{"formula": "trinickel silicide", "sg": "Pm-3m, No. 221", "case": "point defect Co_i", "xc": "r2SCAN meta-GGA", "QTAIM atomic charge q(Co) [e]": -0.59, "μ(Co) [μ_B]": 1.31, "relaxation volume [Å³]": 19.2, "minimum Co-Ni distance [Å]": 2.02, "minimum Co-Si distance [Å]": 2.16}
{"formula": "an extra Co atom in amorphous Na2Si2O5", "case": "charge +1, mean over cells' lowest sites", "xc": "r2SCAN meta-GGA", "remark": "a learned potential made the glass", "Bader effective charge of Co, positive for electron loss [e]": 0.73, "total magnetization [μ_B]": 2}